amorphous SiO2 with 4.1 OH per nm², reaction [C2H3O2]* + Hf(MeCp)2Me(OMe) → Me* + [C2H3O2]Hf(MeCp)2(OMe) (Hf(MeCp)2Me(OMe) = methoxo(methyl)bis(methylcyclopentadienyl)hafnium) at a full inhibitor layer of acetic acid (bound by AcOH + OH* → C2H3O2* + H2O; 3.4 per nm²), 1.45 nm² cell, gas at 10 Pa by transition-state theory on ωB97M-V//r2SCAN+rVV10 (remark: not checked against measurements; an unconfirmed saddle; one patch of a glass that a learned potential made; the slab has a lower form; with estimated vibrations) -> log k (base 10, k in s⁻¹) for the surface reaction from the adsorbed state at 250 °C -6.3
amorphous Al2O3 with 7.2 OH per 100 Å² of surface, reaction O-[C4H12NSi]* + MoOF4 → O-MoOF3* + [C4H12NSi]F at a full inhibitor layer of bis(dimethylamino)dimethylsilane (bound by SiMe2(NMe2)2 + H* → SiC4H12N* + C2H7N; 1.8 per nm²), 1.11 nm² slab cell, gas phase at 10 Pa by transition-state theory on HSE06-D3(BJ)//r2SCAN+rVV10 (remark: not checked against measurements; from a constrained structure, not a true saddle; one patch of a glass that a learned potential made; other bonds change too; the slab has a lower form; with estimated vibrations) -> log k (base 10, k in s⁻¹) for the surface reaction from the adsorbed state at 400 °C -0.9